- Hf4N4O6TiZr [Cm]: r²SCAN hole effective mass m_h* harmonically averaged over directions 1.051 m₀, formation energy referenced to the Amm2 phases of Hf2TiN2O3 and Hf2ZrN2O3 4.026 meV/atom
- In2Rh [P-62m]: GGA-PBEsol formation energy per atom -0.28 eV atom⁻¹
- BCaFe [P4/nmm]: DFT-LDA electronic DOS in a window of about ±0.4 eV centered on the Fermi energy 0.858 states/eV per atom, spin polarization ratio near the Fermi energy -26.65 %, largest on-site spin moment 0.705 Bohr magnetons
- CeCu2Si2 [I4/mmm], (1 0 0) facet, 8.1 Å slab: r2SCAN+D3(BJ)+SOC WF 3.91 eV